Simulation summary

crystal, space group, case, functional, result
Ni3Co4Mn, P-4m2, (100)-plane biaxial strain: -0.8%, PET-OMat-S (machine-learned potential), "strain energy 0.862 meV per atom; average in-plane normal stress (+ tensile, − compressive) -1.636 GPa"
Zn2CdTe3, P3m1, -1% uniaxial deformation along [1-100], PET-MAD-S 1.6 (machine-learned potential), strain energy 0.458 meV per atom; uniaxial stress (tension positive) -0.505 GPa